r²SCAN+rVV10 gives Cs₄HF₃ (space group Pm3̄m) an atomic volume of 27.0 A^3/atom. DFT-r2SCAN gives CuPt₁₂Hf₃ (space group P4/mmm) an atomic volume of 15.7 A^3/atom. r²SCAN+rVV10 gives BaSn2Bi3 (space group Pmmn) an atomic volume of 34.5 A^3/atom. DFT-r2SCAN gives Sr3Au4In4 (space group Immm) an atomic volume of 25.5 A^3/atom. DFT-r2SCAN predicts that Zn₁₁Yb (space group I4₁/amd) has an atomic volume of 15.3 A^3/atom. r²SCAN+rVV10 predicts that AgPI₃ (space group P1̄) has an atomic volume of 36.6 A^3/atom. r²SCAN+rVV10 predicts that Sc₂Y₂CBr₄Cl (space group C2/m) has an atomic volume of 23.6 A^3/atom. DFT-r2SCAN predicts that Fr2SbF8 (space group C2/m) has an atomic volume of 24.8 A^3/atom.